Calculated properties

Task: estimate the PBEsol result for calcite-type scandium orthoborate.
Answer: ε(0) 14.5